We ran hybrid DFT (HSE06) on WTa5Ti2 (space group P-4m2) and found that its atomic volume is 17.6 Å³/atom.